DFT results

formula, symmetry, method, small-sphere absorption in water over the 400–700 nm range [μm²/μm³], small-sphere absorption in water over the 700–1350 nm range [μm²/μm³]
Hf4ZnN2, Cmcm, r2SCAN, 16, 5.6
HfZr3BN3, Pm-3m, r2SCAN, 26, 8.8
beta-LaYbS3, -, r2SCAN, 3.1, 3.6
Y2MnAuC, P4/mmm, r2SCAN, 20, 8.4